Q: What does r2SCAN+rVV10 give for the band of the O-H stretch of weakly hydrogen-bonded OH bonded to Si (the higher in wavenumber of 2 such; one mode per cell) at the reacting site before the step O-HfBr3* + H → O-HfBr2* + HBr (earlier: HfBr4 binds at O-H and loses Br as HBr) on alpha-cristobalite SiO2 (101) surface carrying 4.9 × 10¹⁴ single silanols/cm² (simulation cell of 1.6 nm²)?
A: The mean bond length ⟨r⟩ of the stretching bonds is 0.964 Å, the bond-projected interatomic force constant in Cartesian coordinates is 48.3 eV/Å² and the H···Br hydrogen-bond length is 2.67 Å.

Task: estimate the r2SCAN molecular dynamics result for one impact of a neutral 50 eV Ar atom on surface-chlorinated monoclinic HfO2(-111), Cl coverage 2.3 terminal + 6.9 bridging per nm² (θi = 0°, aim point 0.1 Å off the centre of the largest gap between the top atoms, impact parameters 0.14 Å to O (0.6 Å below the top) and 1.89 Å to Hf (0.1 Å below the top), T = 0 K, depth zero at the host's topmost atom and positive inward) (remark: one trajectory, not a mean).
Answer: instantaneous separation r between the projectile and its nearest neighbour at 0.8 fs 3.69 Å, instantaneous separation r between the projectile and its nearest neighbour at 5 fs 3.25 Å, instantaneous separation r between the projectile and its nearest neighbour at 9.2 fs 2.90 Å, instantaneous separation r between the projectile and its nearest neighbour at 13.4 fs 2.59 Å, instantaneous separation r between the projectile and its nearest neighbour at 17.7 fs 2.34 Å and instantaneous separation r between the projectile and its nearest neighbour at 22.2 fs 2.22 Å